Within hybrid DFT (HSE06), a HfPdAgAl(110) slab (No. 216) (13.6 Å thick) is found to have an electronic density of states near the Fermi level (within about 0.2 eV) of 0.422 states/eV per atom.
Within PET-OMat-S (machine-learned potential), Mn$_3$Fe (No. 139) is found to have a volume per atom of 11.3 A^3/atom.
TaRhNiCu (No. 119) was studied in DFT (PBEsol), where its volume per atom equals 13.1 A^3/atom.
Within HISS, the (100) surface of SrAuZn3 (I4mm) (6.4 Å film) (remark: doubtful: it includes the strain energy of another functional's geometry) is found to have a γ$_{surf}$ of 0.80 J m-2.
Within DFT (r2SCAN), the (010) surface of Ba2PtAuAl4 (Amm2) (6.4 Å film) is found to have a γ$_{surf}$ of 1.02 J m-2.
Within DFT (r2SCAN), $\mathrm{Li_{Si}}$ in Mn5Si3-type Y$_5$Si$_3$ (1 out of 12) is found to have a lattice constant a of 8.484 Å, a lattice parameter c of 6.396 Å, an average distance from the dopant site to its 11 nearest neighbors of 3.251 Å and a volume change per atom of 0.950 %.
Within DFT (r2SCAN), the (11-20) surface of AlGeP (P3m1) (3.9 Å film) is found to have a theoretical minimum direct energy gap of 1.351 eV.
Within hybrid DFT (HSE06), a SrSnS$_2$(100) slab (No. 31) (6.2 Å thick) is found to have a theoretical bandgap of 0.00 eV.